Crystal; Case; Functional; Remark; Et − Ev (0/-1), a-InGa3Zn2O8 [eV]
nitrogen on the oxygen site near the interface of a-Al2O3 on a-InGa3Zn2O8; 0.2 Å into the amorphous InGa3Zn2O8 from interface 1; TASK; "one site in one model; the same calculation in HSE06 missed its lab check"; 1.39